[r²SCAN] Zr4NbC5 [R-3m], N_C defect (site 1 of 3), with 5% nitrogen: density of states within about 0.4 eV of the Fermi level = 0.213 states/eV per atom
[optB88-vdW] Y2TiPt3Al4 [P-4m2], neutral Y_Pt defect (5-fold site), 30-atom simulation cell: density of states within about 0.4 eV of the Fermi level = 0.626 states/eV per atom
[r²SCAN] Ti3Pt [Pm-3n]: density of states within about 0.4 eV of the Fermi level = 1.159 states/eV per atom
[LDA] Si5C [P-4m2], Ge substituting for C, 1 in 8: density of states within about 0.4 eV of the Fermi level = 0.057 states/eV per atom